{"formula": "Al5Co4Ta", "sg": "No. 123", "case": "(110) slab, 4.0 Å thick", "xc": "WC", "density of states within about 0.2 eV of the Fermi level [states/eV per atom]": 1.067}
{"formula": "Ba2LuO6W", "sg": "No. 225", "case": "(110) slab, 8.8 Å thick", "xc": "HSE06 hybrid DFT", "density of states within about 0.2 eV of the Fermi level [states/eV per atom]": 0.220}